[r²SCAN + transition-state theory with r²SCAN vibrations] TiSi (space group #62), Si-rich by 0.2 at.% (remark: this method missed its lab check on diffusion in compounds; leaves out a mechanism that could be faster; a lower path may exist): Arrhenius activation energy at 300 °C of the net-transport (not tracer) diffusivity of whole formula units (along b) = 3.52 eV, log10 of the net-transport (not tracer) diffusivity of whole formula units in cm²/s at 100 °C (along b) = -50.6, log10 of the net-transport (not tracer) diffusivity of whole formula units in cm²/s at 300 °C (along b) = -34.0, log10 of the net-transport (not tracer) diffusivity of whole formula units in cm²/s at 400 °C (along b) = -29.4, prefactor of the net-transport (not tracer) diffusivity of whole formula units (along b) = 0.0008 cm²/s, activation volume of the net-transport (not tracer) diffusivity of whole formula units (along b) = 1.20 atomic volumes
[RPBE + transition-state theory with r²SCAN vibrations] ScAl2 (space group #227), Sc-rich by 0.2 at.% (remark: the same calculation in r2SCAN missed its lab check on diffusion in compounds; a lower path may exist): Arrhenius activation energy at 300 °C of the net-transport (not tracer) diffusivity of whole formula units = 1.45 eV, log10 of the net-transport (not tracer) diffusivity of whole formula units in cm²/s at 100 °C = -23.7, log10 of the net-transport (not tracer) diffusivity of whole formula units in cm²/s at 300 °C = -16.8, log10 of the net-transport (not tracer) diffusivity of whole formula units in cm²/s at 400 °C = -14.9
[r²SCAN + transition-state theory with r²SCAN vibrations] NbAl3 (space group #139), off-stoichiometric, +0.2 at.% Nb, Strukturbericht D0_22 (remark: this method missed its lab check on diffusion in compounds; leaves out a mechanism that could be faster; uses lower magnetic states in which it wasn't relaxed; a lower path may exist): Arrhenius activation energy at 300 °C of the net-transport (not tracer) diffusivity of whole formula units (in the basal plane) = 2.70 eV, log10 of the net-transport (not tracer) diffusivity of whole formula units in cm²/s at 100 °C (in the basal plane) = -40.1, log10 of the net-transport (not tracer) diffusivity of whole formula units in cm²/s at 300 °C (in the basal plane) = -27.4, log10 of the net-transport (not tracer) diffusivity of whole formula units in cm²/s at 400 °C (in the basal plane) = -23.8, prefactor of the net-transport (not tracer) diffusivity of whole formula units (in the basal plane) = 0.0003 cm²/s, activation volume of the net-transport (not tracer) diffusivity of whole formula units (in the basal plane) = 0.81 atomic volumes
[PBEsol + transition-state theory with r²SCAN vibrations] RuSi (space group #221), at stoichiometry (remark: the same calculation in r2SCAN missed its lab check on diffusion in compounds; a lower path may exist): Arrhenius activation energy at 300 °C of the net-transport (not tracer) diffusivity of whole formula units = 4.31 eV, log10 of the net-transport (not tracer) diffusivity of whole formula units in cm²/s at 100 °C = -56.9, log10 of the net-transport (not tracer) diffusivity of whole formula units in cm²/s at 300 °C = -36.6, log10 of the net-transport (not tracer) diffusivity of whole formula units in cm²/s at 400 °C = -31.0
[PBEsol + transition-state theory with r²SCAN vibrations] AlCu (space group #12), Al-rich by 0.2 at.%, β = 125° (remark: the same calculation in r2SCAN missed its lab check on diffusion in compounds; leaves out a mechanism that could be faster; a lower path may exist): Arrhenius activation energy at 300 °C of the net-transport (not tracer) diffusivity of whole formula units (along a) = 1.66 eV, log10 of the net-transport (not tracer) diffusivity of whole formula units in cm²/s at 100 °C (along a) = -23.8, log10 of the net-transport (not tracer) diffusivity of whole formula units in cm²/s at 300 °C (along a) = -16.9, log10 of the net-transport (not tracer) diffusivity of whole formula units in cm²/s at 400 °C (along a) = -14.6
[PBEsol + transition-state theory with r²SCAN vibrations] TiSi2 (space group #70), Si excess of 0.2 at.%, cell axes labeled in order of increasing length (remark: the same calculation in r2SCAN missed its lab check on diffusion in compounds; leaves out a mechanism that could be faster; a lower path may exist): Arrhenius activation energy at 300 °C of the net-transport (not tracer) diffusivity of whole formula units (along b) = 4.48 eV, log10 of the net-transport (not tracer) diffusivity of whole formula units in cm²/s at 100 °C (along b) = -62.1, log10 of the net-transport (not tracer) diffusivity of whole formula units in cm²/s at 300 °C (along b) = -41.0, log10 of the net-transport (not tracer) diffusivity of whole formula units in cm²/s at 400 °C (along b) = -35.1
[RPBE + transition-state theory with r²SCAN vibrations] AlRu (space group #221), Ru-rich by 0.2 at.% (remark: the same calculation in r2SCAN missed its lab check on diffusion in compounds; uses lower magnetic states in which it wasn't relaxed; a lower path may exist): Arrhenius activation energy at 300 °C of the net-transport (not tracer) diffusivity of whole formula units = 3.84 eV, log10 of the net-transport (not tracer) diffusivity of whole formula units in cm²/s at 100 °C = -56.3, log10 of the net-transport (not tracer) diffusivity of whole formula units in cm²/s at 300 °C = -38.3, log10 of the net-transport (not tracer) diffusivity of whole formula units in cm²/s at 400 °C = -33.2
[r²SCAN + transition-state theory with r²SCAN vibrations] Mo3Al8 (space group #12), Al-rich by 0.2 at.%, β = 101° (remark: this method missed its lab check on diffusion in compounds; a lower path may exist; uses lower magnetic states in which it wasn't relaxed): Arrhenius activation energy at 300 °C of the net-transport (not tracer) diffusivity of whole formula units (along a) = 4.85 eV, log10 of the net-transport (not tracer) diffusivity of whole formula units in cm²/s at 100 °C (along a) = -67.0, log10 of the net-transport (not tracer) diffusivity of whole formula units in cm²/s at 300 °C (along a) = -44.1, log10 of the net-transport (not tracer) diffusivity of whole formula units in cm²/s at 400 °C (along a) = -37.8, prefactor of the net-transport (not tracer) diffusivity of whole formula units (along a) = 0.04 cm²/s, activation volume of the net-transport (not tracer) diffusivity of whole formula units (along a) = 0.97 atomic volumes
[RPBE + transition-state theory with r²SCAN vibrations] Mo5Si3 (space group #140), at stoichiometry (remark: the same calculation in r2SCAN missed its lab check on diffusion in compounds; a lower path may exist): Arrhenius activation energy at 300 °C of the net-transport (not tracer) diffusivity of whole formula units (in the basal plane) = 5.23 eV, log10 of the net-transport (not tracer) diffusivity of whole formula units in cm²/s at 100 °C (in the basal plane) = -69.6, log10 of the net-transport (not tracer) diffusivity of whole formula units in cm²/s at 300 °C (in the basal plane) = -44.8, log10 of the net-transport (not tracer) diffusivity of whole formula units in cm²/s at 400 °C (in the basal plane) = -38.0
[PBEsol + transition-state theory with r²SCAN vibrations] NiSi2 (space group Fm-3m), 0.2 at.% excess Ni (remark: the same calculation in r2SCAN missed its lab check on diffusion in compounds; which defect holds an off-stoichiometry is unsure; leaves out a mechanism that could be faster): Arrhenius activation energy at 300 °C of the net-transport (not tracer) diffusivity of whole formula units = 2.11 eV, log10 of the net-transport (not tracer) diffusivity of whole formula units in cm²/s at 100 °C = -33.4, log10 of the net-transport (not tracer) diffusivity of whole formula units in cm²/s at 300 °C = -23.5, log10 of the net-transport (not tracer) diffusivity of whole formula units in cm²/s at 400 °C = -20.7
[r²SCAN + transition-state theory with r²SCAN vibrations] Al2Cu (space group #140), at stoichiometry (remark: this method missed its lab check on diffusion in compounds; a lower path may exist): Arrhenius activation energy at 300 °C of the net-transport (not tracer) diffusivity of whole formula units (in the basal plane) = 2.23 eV, log10 of the net-transport (not tracer) diffusivity of whole formula units in cm²/s at 100 °C (in the basal plane) = -29.7, log10 of the net-transport (not tracer) diffusivity of whole formula units in cm²/s at 300 °C (in the basal plane) = -19.2, log10 of the net-transport (not tracer) diffusivity of whole formula units in cm²/s at 400 °C (in the basal plane) = -16.3, prefactor of the net-transport (not tracer) diffusivity of whole formula units (in the basal plane) = 2 cm²/s, activation volume of the net-transport (not tracer) diffusivity of whole formula units (in the basal plane) = 0.72 atomic volumes
[PBEsol + transition-state theory with r²SCAN vibrations] Al2Ti (space group Cmmm), stoichiometric crystal, with the a axis shorter than b (remark: the same calculation in r2SCAN missed its lab check on diffusion in compounds; a lower path may exist): Arrhenius activation energy at 300 °C of the net-transport (not tracer) diffusivity of whole formula units (along b) = 3.75 eV, log10 of the net-transport (not tracer) diffusivity of whole formula units in cm²/s at 100 °C (along b) = -50.6, log10 of the net-transport (not tracer) diffusivity of whole formula units in cm²/s at 300 °C (along b) = -32.9, log10 of the net-transport (not tracer) diffusivity of whole formula units in cm²/s at 400 °C (along b) = -28.0
[r²SCAN + transition-state theory with r²SCAN vibrations] NiAl3 (space group #62), at stoichiometry (remark: this method missed its lab check on diffusion in compounds; leaves out a mechanism that could be faster; a lower path may exist): Arrhenius activation energy at 300 °C of the net-transport (not tracer) diffusivity of whole formula units (along b) = 2.08 eV, log10 of the net-transport (not tracer) diffusivity of whole formula units in cm²/s at 100 °C (along b) = -29.4, log10 of the net-transport (not tracer) diffusivity of whole formula units in cm²/s at 300 °C (along b) = -19.6, log10 of the net-transport (not tracer) diffusivity of whole formula units in cm²/s at 400 °C (along b) = -16.9, prefactor of the net-transport (not tracer) diffusivity of whole formula units (along b) = 0.05 cm²/s, activation volume of the net-transport (not tracer) diffusivity of whole formula units (along b) = 1.08 atomic volumes
[RPBE + transition-state theory with r²SCAN vibrations] ScSi (space group #63), Sc-rich by 0.2 at.% (remark: the same calculation in r2SCAN missed its lab check on diffusion in compounds; a lower path may exist): Arrhenius activation energy at 300 °C of the net-transport (not tracer) diffusivity of whole formula units (along a) = 4.04 eV, log10 of the net-transport (not tracer) diffusivity of whole formula units in cm²/s at 100 °C (along a) = -55.7, log10 of the net-transport (not tracer) diffusivity of whole formula units in cm²/s at 300 °C (along a) = -36.7, log10 of the net-transport (not tracer) diffusivity of whole formula units in cm²/s at 400 °C (along a) = -31.4
[RPBE + transition-state theory with r²SCAN vibrations] Mo3Si (space group Pm-3n), stoichiometric crystal (remark: the same calculation in r2SCAN missed its lab check on diffusion in compounds; a lower path may exist): Arrhenius activation energy at 300 °C of the net-transport (not tracer) diffusivity of whole formula units = 4.88 eV, log10 of the net-transport (not tracer) diffusivity of whole formula units in cm²/s at 100 °C = -64.7, log10 of the net-transport (not tracer) diffusivity of whole formula units in cm²/s at 300 °C = -41.7, log10 of the net-transport (not tracer) diffusivity of whole formula units in cm²/s at 400 °C = -35.3
[PBEsol + transition-state theory with r²SCAN vibrations] Cu2Al3 (space group P-3m1), 0.2 at.% excess Al (remark: the same calculation in r2SCAN missed its lab check on diffusion in compounds; a lower path may exist): Arrhenius activation energy at 300 °C of the net-transport (not tracer) diffusivity of whole formula units (along c) = 1.38 eV, log10 of the net-transport (not tracer) diffusivity of whole formula units in cm²/s at 100 °C (along c) = -19.8, log10 of the net-transport (not tracer) diffusivity of whole formula units in cm²/s at 300 °C (along c) = -13.4, log10 of the net-transport (not tracer) diffusivity of whole formula units in cm²/s at 400 °C (along c) = -11.6
[r²SCAN + transition-state theory with r²SCAN vibrations] IrSi (space group #62), at stoichiometry (remark: this method missed its lab check on diffusion in compounds; the perfect crystal would probably distort at 0 K; a lower path may exist; the crystal distorts easily, so it may depend on the cell; may not be converged with the cell's size): Arrhenius activation energy at 300 °C of the net-transport (not tracer) diffusivity of whole formula units (along a) = 4.14 eV, log10 of the net-transport (not tracer) diffusivity of whole formula units in cm²/s at 100 °C (along a) = -58.3, log10 of the net-transport (not tracer) diffusivity of whole formula units in cm²/s at 300 °C (along a) = -38.8, log10 of the net-transport (not tracer) diffusivity of whole formula units in cm²/s at 400 °C (along a) = -33.4, prefactor of the net-transport (not tracer) diffusivity of whole formula units (along a) = 0.004 cm²/s, activation volume of the net-transport (not tracer) diffusivity of whole formula units (along a) = 0.63 atomic volumes
[RPBE + transition-state theory with r²SCAN vibrations] Ta2Si (space group #140), Ta-rich by 0.2 at.% (remark: the same calculation in r2SCAN missed its lab check on diffusion in compounds; a lower path may exist): Arrhenius activation energy at 300 °C of the net-transport (not tracer) diffusivity of whole formula units (in the basal plane) = 5.93 eV, log10 of the net-transport (not tracer) diffusivity of whole formula units in cm²/s at 100 °C (in the basal plane) = -80.6, log10 of the net-transport (not tracer) diffusivity of whole formula units in cm²/s at 300 °C (in the basal plane) = -52.6, log10 of the net-transport (not tracer) diffusivity of whole formula units in cm²/s at 400 °C (in the basal plane) = -44.9
[PBEsol + transition-state theory with r²SCAN vibrations] AlAu (space group #11), Al-rich by 0.2 at.%, β = 92° (remark: the same calculation in r2SCAN missed its lab check on diffusion in compounds; a lower path may exist): Arrhenius activation energy at 300 °C of the net-transport (not tracer) diffusivity of whole formula units (along b) = 1.18 eV, log10 of the net-transport (not tracer) diffusivity of whole formula units in cm²/s at 100 °C (along b) = -21.4, log10 of the net-transport (not tracer) diffusivity of whole formula units in cm²/s at 300 °C (along b) = -15.8, log10 of the net-transport (not tracer) diffusivity of whole formula units in cm²/s at 400 °C (along b) = -14.1
[r²SCAN + transition-state theory with r²SCAN vibrations] RhSi (space group #62), Si-rich by 0.2 at.% (remark: this method missed its lab check on diffusion in compounds; a lower path may exist): Arrhenius activation energy at 300 °C of the net-transport (not tracer) diffusivity of whole formula units (along a) = 3.03 eV, log10 of the net-transport (not tracer) diffusivity of whole formula units in cm²/s at 100 °C (along a) = -44.4, log10 of the net-transport (not tracer) diffusivity of whole formula units in cm²/s at 300 °C (along a) = -30.5, log10 of the net-transport (not tracer) diffusivity of whole formula units in cm²/s at 400 °C (along a) = -26.4, prefactor of the net-transport (not tracer) diffusivity of whole formula units (along a) = 0.0001 cm²/s, activation volume of the net-transport (not tracer) diffusivity of whole formula units (along a) = 1.15 atomic volumes
[PBEsol + transition-state theory with r²SCAN vibrations] W5Si3 (space group I4/mcm), 0.2 at.% excess Si (remark: the same calculation in r2SCAN missed its lab check on diffusion in compounds; leaves out a mechanism that could be faster; a lower path may exist): Arrhenius activation energy at 300 °C of the net-transport (not tracer) diffusivity of whole formula units (along c) = 2.82 eV, log10 of the net-transport (not tracer) diffusivity of whole formula units in cm²/s at 100 °C (along c) = -41.0, log10 of the net-transport (not tracer) diffusivity of whole formula units in cm²/s at 300 °C (along c) = -27.7, log10 of the net-transport (not tracer) diffusivity of whole formula units in cm²/s at 400 °C (along c) = -24.1
[PBEsol + transition-state theory with r²SCAN vibrations] Al3Zr4 (space group #191), Al-rich by 0.2 at.% (remark: the same calculation in r2SCAN missed its lab check on diffusion in compounds; leaves out a mechanism that could be faster; a lower path may exist): Arrhenius activation energy at 300 °C of the net-transport (not tracer) diffusivity of whole formula units (along c) = 4.26 eV, log10 of the net-transport (not tracer) diffusivity of whole formula units in cm²/s at 100 °C (along c) = -57.4, log10 of the net-transport (not tracer) diffusivity of whole formula units in cm²/s at 300 °C (along c) = -37.3, log10 of the net-transport (not tracer) diffusivity of whole formula units in cm²/s at 400 °C (along c) = -31.7
[r²SCAN + transition-state theory with r²SCAN vibrations] ZrSi (space group #63), Zr-rich by 0.2 at.% (remark: this method missed its lab check on diffusion in compounds; a lower path may exist): Arrhenius activation energy at 300 °C of the net-transport (not tracer) diffusivity of whole formula units (along a) = 4.24 eV, log10 of the net-transport (not tracer) diffusivity of whole formula units in cm²/s at 100 °C (along a) = -59.2, log10 of the net-transport (not tracer) diffusivity of whole formula units in cm²/s at 300 °C (along a) = -39.2, log10 of the net-transport (not tracer) diffusivity of whole formula units in cm²/s at 400 °C (along a) = -33.6, prefactor of the net-transport (not tracer) diffusivity of whole formula units (along a) = 0.01 cm²/s, activation volume of the net-transport (not tracer) diffusivity of whole formula units (along a) = 1.10 atomic volumes
[PBEsol + transition-state theory with r²SCAN vibrations] YAl2 (space group #227), at stoichiometry (remark: the same calculation in r2SCAN missed its lab check on diffusion in compounds; a lower path may exist): Arrhenius activation energy at 300 °C of the net-transport (not tracer) diffusivity of whole formula units = 2.57 eV, log10 of the net-transport (not tracer) diffusivity of whole formula units in cm²/s at 100 °C = -36.3, log10 of the net-transport (not tracer) diffusivity of whole formula units in cm²/s at 300 °C = -24.2, log10 of the net-transport (not tracer) diffusivity of whole formula units in cm²/s at 400 °C = -20.8